Calculated properties

| crystal | symmetry | theory | calculated gap between filled and empty levels [eV] |
|---|---|---|---|
| hexagonal InCuGa2O4 | P-6m2 | r2SCAN meta-GGA | 0.101 |